First-principles data

crystal	space group	functional	shear modulus [GPa]	Young's modulus [GPa]	lab value
chalcopyrite CdGeP₂	I4̄2d, tetragonal	r2SCAN meta-GGA	39	99	-
tetragonal Cd1 Cu1 Zr1	P4/nmm, tetragonal	r2SCAN meta-GGA	35	94	-
cubic C1 Mg1 Sc3	Pm3̄m, cubic	r2SCAN meta-GGA	66	158	-
La2IrO6	P212121	r2SCAN meta-GGA	44	118	-
tetragonal As4 Cd1 In2 Si1	I4̄, tetragonal	r2SCAN+rVV10	31	79	-
rhombohedral As1 Hf2 Te2	R3̄m, rhombohedral	r2SCAN+D4	25	62	-
cubic Fe1 Zn3 Zr4	Im3̄m, cubic	r2SCAN meta-GGA	45	119	-
orthorhombic Co2 Ga3 Na1	Cmcm, orthorhombic	r2SCAN meta-GGA	38	97	-
thortveitite-type In2Ge2O7	C2/m	r2SCAN meta-GGA	54	144	-
monoclinic S6 Ti1 Zr1	Pm, monoclinic	r2SCAN+rVV10	26	66	-
tetragonal S3 Sc4 Si1	I4/mmm, tetragonal	r2SCAN meta-GGA	67	163	-
orthorhombic As1 Ca3 Sb1	Pmmn, orthorhombic	r2SCAN+rVV10	27	67	-
Y2FeCrO6	P21/c	r2SCAN+rVV10	97	252	-
monoclinic FePO4	P21/c	r2SCAN+U	31	79	-
monoclinic Cs8 In2 O7	P2₁/c, monoclinic	r2SCAN meta-GGA	12	32	-
monoclinic Ge1 S2	P2₁/c, monoclinic	r2SCAN+rVV10	9	23	Ge1 S2 (amorphous): shear modulus = 8.9 GPa, Young's modulus = 20 GPa
monoclinic Hf1 O4 V1	P2/c, monoclinic	r2SCAN+U	104	273	-
LaRh6AlGe3	P-6m2	r2SCAN meta-GGA	80	209	-
FeIn7V8O28	P1	r2SCAN+U	42	114	-
monoclinic O48 P16 Sn4 V1 Zn3	P2, monoclinic	r2SCAN meta-GGA	27	60	-
monoclinic Cr1 Li2 O3	C2/c, monoclinic	r2SCAN+U	47	122	-
MgSi	P21/m	DFT (PBEsol)	31	79	-
orthorhombic Cl2 O8 Ti3 Y2	Pbcn, orthorhombic	r2SCAN meta-GGA	54	135	-
TlTb4Se3	I4/mmm	r2SCAN+rVV10	46	115	-
trigonal Ca1 Ni2 Si2 Zr1	P3̄m1, trigonal	r2SCAN meta-GGA	61	150	-
tetragonal As1 Co1 Hf1	P4/nmm, tetragonal	r2SCAN meta-GGA	90	232	-
rhombohedral Co4 Pd3	R3̄m, rhombohedral	r2SCAN meta-GGA	81	214	-
Sc6GeTe5	C2/m	r2SCAN+rVV10	39	99	-
CaNi3	R-3m	r2SCAN meta-GGA	54	140	-
rhombohedral O1 Sc2 Sr1	R3̄m, rhombohedral	r2SCAN meta-GGA	23	60	-
HgIn4Te2Se	Cm	r2SCAN+rVV10	10	26	-
orthorhombic Cu2 Mg1 S4 Sn1	Pmn2₁, orthorhombic	r2SCAN meta-GGA	26	70	-